First-principles data

PBEsol gives Au3Cu (No. 59) ((001) plane strained biaxially by -0.8%) a D(E) averaged from about 0.2 eV below to about 0.2 eV above EF of 0.303 states/eV per atom, a strain energy Es of 1.321 meV atom⁻¹ and an average in-plane normal stress (+ tensile, − compressive) of -1.746 GPa.
mBJ gives IrAsTe (No. 29) (-1.5% uniaxial deformation along [010]) a CBM effective mass of 0.79 m_e.